First-principles data

compound	system	functional	remark	smallest bonded Ge–Ge distance [Å]	longest Ge–Ge bond [Å]	Ge–Mg bond length to the adsorbate [Å]
adsorbate-free Ge(100) with buckled Ge-Ge dimers in a p(2×2) arrangement	surface Ge atom (bonded to 3 Ge, and to Mg of the adsorbate; 0.2 Å below the adsorbate-free surface's top heavy atom; one of 2 alike) beside the adsorbed product of the step MgCp2 → Mg(C5H5)* + C5H5*, θ = 0.78 nm⁻²	r2SCAN+rVV10	the product may have lower forms	2.49	2.53	2.73